Relaxed structures from a DFT study of Au on Ga's site at the As core of the 30° Shockley partial in GaAs (F-43m)

They can include metastable forms and reference structures, such as a clean host or a free molecule. Learned potentials proposed many of the starting structures, and made any amorphous part.

The defect in the dipole's cell (As288AuGa287, charge -2), relaxed in r2SCAN:
576
Lattice="21.4436 -19.6645 0.9696 20.3312 19.6645 -0.8532 0 0 16.0337" pbc="T T T"
As 12.491 9.406 -0.358
Ga 28.723 10.234 -0.286
As 17.193 6.133 -0.184
As 24.15 6.124 -0.152
Ga 19.511 6.941 -0.151
Ga 26.457 6.941 -0.206
As 19.486 9.392 -0.163
As 26.427 9.389 -0.21
Ga 14.824 10.214 -0.232
Ga 21.801 10.205 -0.157
As 14.854 12.676 -0.205
As 21.91 2.853 -0.071
Ga 17.25 3.681 -0.118
Ga 24.214 3.673 -0.098
As 21.801 12.654 -0.122
Ga 17.186 13.488 -0.131
Ga 24.11 13.475 -0.149
As 24.132 15.914 -0.078
Ga 15.223 0.412 0.032
Ga 22.02 0.401 0.045
As 17.252 15.943 -0.046
Ga 19.587 16.778 -0.018
As 12.994 -0.456 0.108
Ga 26.858 -2.855 0.237
Ga 12.975 -2.914 0.27
As 29.293 -6.931 0.402
Ga 10.733 -6.31 0.448
As 10.759 -3.915 0.45
As 31.641 -3.581 0.394
Ga 31.621 -6.063 0.495
As 8.392 -7.003 0.599
Ga 6.088 -2.888 0.685
Ga 33.999 -2.805 0.861
As 6.163 -0.474 0.861
Ga 3.96 0.403 0.95
As 41.224 -0.424 1.102
Ga 38.94 0.409 1.163
As 4.263 2.858 1.227
As 34.16 -0.363 1.28
Ga 6.639 3.659 1.363
As 6.641 6.143 1.378
Ga 34.492 3.747 1.505
As 34.53 6.189 1.534
Ga 8.979 6.935 1.566
Ga 11.327 10.261 1.618
As 9.574 -0.601 1.7
As 11.411 2.79 1.708
As 32.191 2.996 1.674
As 13.685 6.13 1.725
Ga 29.91 6.999 1.671
As 29.893 9.436 1.691
Ga 13.711 3.666 1.798
Ga 27.678 3.681 1.85
As 27.622 6.136 1.79
Ga 16.009 6.944 1.805
As 15.999 9.403 1.786
As 22.963 9.392 1.843
Ga 18.323 10.214 1.838
Ga 25.274 10.214 1.803
As 25.271 12.661 1.834
As 18.428 2.858 1.911
As 25.38 2.858 1.91
Ga 20.739 3.673 1.92
As 20.678 6.125 1.862
Ga 22.991 6.941 1.853
As 18.34 12.67 1.875
Ga 20.661 13.491 1.893
As 23.216 -0.417 2.047
As 30.04 -0.405 1.954
Ga 11.746 0.344 2.033
Ga 25.516 0.405 2.009
As 20.716 15.945 1.977
Ga 23.038 16.783 1.959
As 16.272 -0.412 2.107
Ga 18.567 0.408 2.067
As 18.737 -16.79 2.211
Ga 21.056 -15.966 2.183
As 21.041 -3.685 2.188
Ga 16.398 -2.865 2.21
Ga 23.352 -2.868 2.192
As 21.116 -13.507 2.256
Ga 16.503 -12.67 2.312
Ga 23.442 -12.694 2.272
As 16.505 -10.22 2.332
As 23.455 -10.232 2.294
Ga 18.814 -9.407 2.291
Ga 25.778 -9.412 2.339
As 18.789 -6.953 2.271
As 25.766 -6.953 2.309
Ga 14.15 -6.151 2.344
Ga 21.101 -6.139 2.257
As 14.108 -3.7 2.296
As 28.05 -3.675 2.285
Ga 30.371 -2.818 2.321
Ga 28.092 -6.131 2.38
Ga 9.562 -2.954 2.358
Ga 32.169 0.655 2.376
As 30.45 -10.249 2.486
Ga 11.877 -9.435 2.462
As 11.858 -6.997 2.484
As 32.793 -6.926 2.535
Ga 7.236 -6.143 2.613
As 7.245 -3.711 2.666
Ga 35.135 -6.145 2.757
As 35.191 -3.688 2.843
Au 7.553 0.461 2.776
Ga 37.549 -2.888 2.937
As 2.858 -0.422 2.977
Ga 0.578 0.41 3.034
As 37.789 -0.435 3.148
Ga 35.508 0.367 3.244
As 7.825 2.875 3.357
As 35.62 2.856 3.46
Ga 10.133 3.632 3.614
As 10.188 6.115 3.599
Ga 33.382 6.99 3.558
Ga 31.085 3.848 3.689
As 31.052 6.262 3.677
Ga 12.498 6.959 3.701
As 12.504 9.43 3.651
Ga 28.737 10.235 3.713
As 14.915 2.856 3.845
As 28.841 2.863 3.841
As 17.185 6.125 3.826
Ga 26.464 6.953 3.799
As 19.486 9.392 3.844
As 26.433 9.402 3.796
Ga 14.831 10.234 3.777
As 14.851 12.694 3.807
As 21.914 2.855 3.933
Ga 17.238 3.669 3.894
Ga 24.216 3.674 3.908
As 24.159 6.127 3.854
Ga 19.505 6.938 3.858
Ga 21.804 10.211 3.85
As 21.814 12.663 3.885
Ga 17.183 13.495 3.882
Ga 24.128 13.492 3.854
As 24.181 15.938 3.932
Ga 22.056 0.404 4.041
Ga 28.911 0.383 3.979
As 17.238 15.949 3.975
Ga 19.569 16.779 3.994
As 19.764 -0.417 4.061
As 26.625 -0.419 4.056
Ga 15.036 0.409 4.08
As 22.2 -16.789 4.179
Ga 17.585 -15.967 4.232
Ga 24.544 -15.976 4.195
As 17.574 -3.689 4.211
As 24.529 -3.689 4.22
Ga 19.874 -2.869 4.182
As 12.721 -0.435 4.179
As 17.646 -13.507 4.299
As 24.599 -13.509 4.277
Ga 19.959 -12.688 4.267
Ga 26.932 -12.684 4.341
As 19.97 -10.229 4.292
Ga 15.351 -9.41 4.347
Ga 22.288 -9.414 4.293
As 15.326 -6.963 4.332
As 22.267 -6.957 4.271
Ga 17.629 -6.141 4.276
Ga 24.586 -6.142 4.297
Ga 12.924 -2.88 4.291
Ga 26.846 -2.863 4.254
As 13.052 -10.241 4.432
As 26.952 -10.218 4.358
As 29.298 -6.927 4.411
As 31.659 -3.578 4.4
Ga 29.286 -9.403 4.464
Ga 10.665 -6.125 4.473
Ga 31.628 -6.061 4.501
As 10.621 -3.654 4.467
As 8.38 -6.986 4.593
Ga 6.155 -2.842 4.745
As 6.389 -0.413 4.838
Ga 34.041 -2.842 4.854
Ga 32.255 0.651 4.859
Ga 4.114 0.393 4.977
As 41.159 -0.422 5.128
Ga 38.874 0.413 5.201
As 4.272 2.87 5.22
As 34.378 -0.429 5.274
Ga 6.623 3.722 5.28
As 6.643 6.179 5.401
Ga 34.514 3.751 5.484
As 34.539 6.191 5.541
As 32.23 2.975 5.637
Ga 8.989 6.942 5.561
Ga 11.328 10.265 5.627
As 11.376 2.798 5.71
As 13.675 6.117 5.734
Ga 29.904 7.009 5.707
As 29.89 9.443 5.708
Ga 13.705 3.647 5.818
Ga 27.669 3.686 5.827
As 27.618 6.14 5.797
Ga 16.002 6.936 5.815
As 15.997 9.397 5.791
As 22.96 9.388 5.85
Ga 18.322 10.209 5.846
Ga 25.271 10.203 5.813
As 25.26 12.648 5.846
As 30.241 -0.348 5.947
As 18.433 2.857 5.914
As 25.374 2.858 5.919
Ga 20.742 3.672 5.926
As 20.679 6.124 5.868
Ga 22.991 6.937 5.858
As 18.342 12.665 5.88
Ga 20.663 13.489 5.897
Ga 23.035 16.785 5.948
Ga 18.585 0.407 6.037
Ga 25.479 0.404 6.046
As 20.716 15.943 5.977
As 16.297 -0.421 6.051
As 23.19 -0.421 6.074
As 18.723 -16.788 6.223
Ga 21.046 -15.963 6.19
As 21.038 -3.687 6.202
Ga 16.403 -2.872 6.203
Ga 23.348 -2.871 6.204
Ga 11.596 0.39 6.247
As 21.111 -13.504 6.264
Ga 16.51 -12.668 6.317
Ga 23.437 -12.685 6.276
As 16.508 -10.219 6.343
As 23.455 -10.225 6.302
Ga 18.817 -9.407 6.301
Ga 25.781 -9.404 6.35
As 18.789 -6.954 6.284
As 25.775 -6.943 6.318
Ga 14.158 -6.16 6.338
Ga 21.1 -6.141 6.269
As 14.115 -3.71 6.272
As 28.073 -3.655 6.289
Ga 30.4 -2.781 6.319
Ga 11.877 -9.439 6.434
As 11.863 -7.001 6.421
Ga 28.104 -6.117 6.387
As 30.453 -10.244 6.497
As 32.79 -6.923 6.548
Ga 7.235 -6.207 6.63
Ga 9.516 -2.995 6.599
As 7.223 -3.778 6.708
Ga 35.13 -6.142 6.778
As 35.175 -3.683 6.88
As 2.844 -0.414 6.932
Ga 7.278 0.41 6.949
Ga 37.528 -2.876 6.959
Ga 0.571 0.418 7.008
As 9.484 -0.602 7.238
As 37.707 -0.416 7.202
Ga 35.413 0.444 7.333
As 7.745 2.84 7.314
As 35.604 2.901 7.48
Ga 10.129 3.589 7.635
As 10.15 6.079 7.609
Ga 33.376 6.993 7.563
Ga 31.087 3.729 7.673
As 31.072 6.179 7.673
Ga 12.48 6.93 7.708
As 12.491 9.408 7.658
Ga 28.727 10.223 7.728
As 28.813 2.887 7.839
As 17.193 6.133 7.834
Ga 26.457 6.939 7.811
As 26.428 9.387 7.806
Ga 14.825 10.215 7.784
As 14.853 12.677 7.812
Ga 28.998 0.443 7.911
As 14.944 2.852 7.851
As 21.91 2.853 7.944
Ga 17.253 3.68 7.899
Ga 24.215 3.672 7.918
As 24.15 6.123 7.864
Ga 19.512 6.942 7.866
As 19.488 9.395 7.854
Ga 21.805 10.21 7.859
As 21.807 12.663 7.895
Ga 17.186 13.488 7.886
Ga 24.12 13.482 7.864
As 24.139 15.932 7.94
As 26.698 -0.407 8.032
As 17.249 15.943 7.973
Ga 19.582 16.777 7.999
As 12.954 -0.456 8.135
As 19.722 -0.416 8.077
Ga 15.2 0.41 8.059
Ga 22.021 0.401 8.06
As 22.199 -16.783 8.181
Ga 17.586 -15.961 8.248
Ga 24.54 -15.962 8.182
As 17.56 -3.687 8.22
As 24.539 -3.682 8.226
Ga 19.863 -2.868 8.191
As 17.645 -13.503 8.309
As 24.594 -13.5 8.282
Ga 19.959 -12.687 8.277
As 19.974 -10.229 8.301
Ga 22.291 -9.413 8.303
As 15.314 -6.962 8.343
As 22.273 -6.956 8.279
Ga 17.619 -6.14 8.285
Ga 24.592 -6.137 8.305
Ga 12.981 -2.916 8.291
Ga 26.859 -2.855 8.254
Ga 26.924 -12.673 8.358
As 13.032 -10.224 8.437
As 26.948 -10.211 8.375
Ga 15.341 -9.413 8.355
As 29.293 -6.928 8.423
As 31.641 -3.58 8.413
Ga 29.284 -9.403 8.474
Ga 10.731 -6.3 8.473
Ga 31.621 -6.062 8.514
As 10.752 -3.893 8.469
As 8.396 -7.014 8.608
Ga 6.107 -2.901 8.733
Ga 33.998 -2.804 8.878
As 6.135 -0.433 8.916
Ga 3.897 0.43 8.995
As 41.209 -0.424 9.127
Ga 38.928 0.411 9.184
As 4.223 2.878 9.234
As 34.157 -0.362 9.293
Ga 6.592 3.677 9.307
As 6.635 6.142 9.403
Ga 34.492 3.745 9.521
As 34.531 6.186 9.548
Ga 8.98 6.924 9.579
Ga 11.324 10.253 9.636
As 11.421 2.805 9.705
As 32.19 2.996 9.691
As 13.684 6.128 9.74
Ga 29.912 6.992 9.686
As 29.897 9.427 9.705
As 9.571 -0.622 9.767
Ga 13.733 3.668 9.816
As 27.623 6.134 9.806
Ga 16.01 6.943 9.823
As 15.998 9.401 9.802
Ga 25.273 10.204 9.82
As 18.431 2.857 9.926
As 25.381 2.857 9.926
Ga 20.741 3.672 9.936
Ga 27.678 3.68 9.866
As 20.678 6.124 9.879
Ga 22.991 6.938 9.87
As 22.962 9.389 9.859
Ga 18.323 10.213 9.855
As 18.339 12.669 9.892
As 25.266 12.652 9.85
Ga 20.661 13.489 9.911
As 30.038 -0.405 9.971
Ga 25.518 0.405 10.024
As 20.711 15.943 9.995
Ga 23.032 16.775 9.977
As 16.276 -0.417 10.118
As 23.219 -0.418 10.061
Ga 11.757 0.386 10.077
Ga 18.571 0.407 10.08
As 18.733 -16.789 10.23
Ga 21.051 -15.962 10.199
As 21.043 -3.687 10.204
Ga 16.406 -2.87 10.225
Ga 23.353 -2.868 10.208
As 21.111 -13.504 10.275
Ga 16.504 -12.672 10.327
Ga 23.435 -12.69 10.289
As 16.506 -10.222 10.347
As 23.452 -10.229 10.314
Ga 18.816 -9.409 10.307
As 18.791 -6.956 10.286
As 25.764 -6.949 10.331
Ga 21.102 -6.14 10.274
As 14.116 -3.707 10.309
As 28.049 -3.674 10.303
Ga 30.37 -2.818 10.339
Ga 25.774 -9.406 10.365
Ga 14.158 -6.159 10.359
Ga 28.091 -6.131 10.399
Ga 9.557 -3.011 10.406
Ga 32.166 0.656 10.392
As 30.447 -10.258 10.506
Ga 11.881 -9.444 10.474
As 11.866 -7.005 10.495
As 32.79 -6.933 10.554
Ga 7.241 -6.203 10.627
As 7.253 -3.764 10.681
Ga 35.131 -6.15 10.774
Ga 7.486 0.401 10.787
As 35.186 -3.691 10.86
Ga 37.542 -2.89 10.955
As 2.826 -0.427 11.006
Ga 0.546 0.415 11.062
As 37.776 -0.437 11.165
Ga 35.499 0.367 11.261
As 7.795 2.821 11.308
As 35.617 2.856 11.478
Ga 10.169 3.574 11.641
As 10.161 6.067 11.618
Ga 33.383 6.985 11.573
Ga 31.084 3.848 11.707
As 31.052 6.261 11.696
Ga 12.486 6.926 11.72
As 12.491 9.404 11.668
Ga 28.742 10.218 11.73
As 17.186 6.125 11.843
Ga 26.465 6.949 11.816
As 26.434 9.397 11.813
Ga 14.821 10.219 11.794
As 14.843 12.682 11.823
As 14.924 2.852 11.863
As 28.84 2.863 11.858
Ga 17.246 3.669 11.911
Ga 24.217 3.672 11.925
As 24.159 6.125 11.871
Ga 19.507 6.939 11.875
As 19.488 9.393 11.861
Ga 21.807 10.212 11.868
As 21.818 12.666 11.902
Ga 17.176 13.488 11.899
Ga 24.135 13.488 11.875
As 24.184 15.942 11.948
Ga 28.91 0.383 11.996
As 21.916 2.855 11.95
As 17.23 15.943 11.991
Ga 19.56 16.773 12.012
As 19.77 -0.418 12.072
As 26.624 -0.418 12.074
Ga 15.055 0.405 12.092
Ga 22.061 0.405 12.055
As 22.189 -16.786 12.199
Ga 24.528 -15.966 12.22
As 17.578 -3.692 12.227
As 24.527 -3.685 12.238
Ga 19.877 -2.87 12.198
As 12.739 -0.441 12.194
Ga 17.582 -15.965 12.251
As 17.642 -13.506 12.317
As 24.589 -13.505 12.298
Ga 19.955 -12.687 12.286
As 19.967 -10.228 12.311
Ga 22.285 -9.414 12.313
As 15.331 -6.967 12.349
As 22.265 -6.957 12.29
Ga 17.632 -6.144 12.291
Ga 24.583 -6.138 12.317
Ga 12.939 -2.89 12.303
Ga 26.845 -2.862 12.271
Ga 26.924 -12.695 12.37
As 13.055 -10.247 12.445
As 26.95 -10.226 12.379
Ga 15.353 -9.414 12.363
As 29.296 -6.933 12.429
As 31.656 -3.581 12.417
Ga 29.284 -9.41 12.484
Ga 10.678 -6.15 12.487
Ga 31.626 -6.066 12.519
As 10.641 -3.68 12.492
As 8.391 -7.006 12.612
Ga 6.179 -2.907 12.738
As 6.425 -0.451 12.843
Ga 34.038 -2.844 12.872
Ga 32.252 0.651 12.877
Ga 4.101 0.396 12.971
As 41.135 -0.427 13.146
Ga 38.856 0.414 13.219
As 4.261 2.86 13.24
As 34.374 -0.43 13.293
Ga 6.618 3.654 13.333
As 6.649 6.128 13.404
Ga 34.513 3.753 13.502
As 34.537 6.192 13.56
Ga 8.987 6.919 13.59
Ga 11.324 10.254 13.645
As 11.383 2.78 13.742
As 32.229 2.975 13.655
Ga 29.904 7.008 13.726
As 29.891 9.441 13.731
Ga 13.712 3.643 13.835
Ga 27.669 3.686 13.845
As 13.673 6.111 13.755
As 27.617 6.14 13.815
Ga 16.001 6.934 13.831
As 15.994 9.394 13.808
Ga 25.27 10.2 13.829
As 18.436 2.857 13.933
As 25.373 2.858 13.937
Ga 20.744 3.672 13.943
As 20.68 6.123 13.885
Ga 22.992 6.936 13.874
As 22.96 9.386 13.867
Ga 18.321 10.207 13.862
As 25.26 12.643 13.866
As 18.34 12.663 13.895
Ga 20.662 13.486 13.914
As 30.239 -0.349 13.964
Ga 18.598 0.408 14.048
As 20.715 15.94 13.989
Ga 23.035 16.78 13.972
As 16.315 -0.422 14.061
As 23.189 -0.419 14.091
Ga 25.478 0.405 14.064
As 18.72 -16.788 14.242
Ga 21.044 -15.962 14.216
As 21.037 -3.686 14.221
Ga 16.408 -2.874 14.218
Ga 23.346 -2.869 14.222
As 21.107 -13.503 14.284
Ga 16.508 -12.667 14.336
Ga 23.432 -12.687 14.303
As 23.454 -10.226 14.321
Ga 18.815 -9.406 14.321
As 18.787 -6.953 14.303
As 25.773 -6.943 14.333
Ga 21.098 -6.14 14.287
As 14.12 -3.713 14.29
As 28.072 -3.655 14.306
Ga 30.398 -2.781 14.336
Ga 11.619 0.364 14.263
As 16.506 -10.218 14.363
Ga 11.881 -9.451 14.448
Ga 25.778 -9.403 14.367
As 11.871 -7.017 14.436
Ga 14.162 -6.163 14.353
Ga 28.102 -6.118 14.403
As 30.449 -10.263 14.513
As 32.787 -6.932 14.564
Ga 7.238 -6.221 14.642
Ga 9.53 -3.017 14.613
As 7.234 -3.798 14.72
Ga 35.127 -6.147 14.795
As 35.173 -3.688 14.896
As 2.85 -0.422 14.933
Ga 37.526 -2.878 14.976
Ga 0.575 0.415 15.004
Ga 7.339 0.389 14.992
As 9.539 -0.638 15.222
As 37.703 -0.418 15.223
Ga 35.411 0.444 15.352
As 7.759 2.818 15.359
As 35.603 2.902 15.498
As 10.151 6.069 15.634
Ga 33.375 6.995 15.583
Ga 10.14 3.575 15.676
Ga 31.086 3.73 15.692
As 31.071 6.181 15.694
Ga 12.477 6.928 15.73
Ga 28.997 0.443 15.929
As 14.943 2.853 15.873
As 28.813 2.887 15.856
As 26.697 -0.407 16.05
As 19.721 -0.414 16.096
As 22.206 -16.788 16.199
Ga 24.554 -15.977 16.236
As 17.558 -3.684 16.241
As 24.538 -3.681 16.243
Ga 19.86 -2.866 16.21
Ga 17.585 -15.961 16.267
As 17.643 -13.502 16.328
As 24.598 -13.511 16.297
Ga 19.958 -12.686 16.298
As 19.972 -10.228 16.32
Ga 22.29 -9.412 16.322
As 22.272 -6.955 16.297
Ga 17.617 -6.138 16.304
Ga 24.591 -6.137 16.322
Ga 26.932 -12.692 16.372
As 26.951 -10.223 16.378
Ga 15.338 -9.41 16.375
As 15.311 -6.959 16.363
As 13.03 -10.222 16.459
Ga 29.284 -9.407 16.488
